DFT results

Within r2SCAN+rVV10, the (10-10) surface of Mg6Ir2Ag (P-3m1) (7.9 Å film) is found to have an electron work function of 3.91 eV. a Cu2 Se2 Sr1(11-20) slab (P-3m1, no. 164) (10.3 Å film) was studied in DFT-r2SCAN, where its E_vac − E_CBM equals 2.54 eV.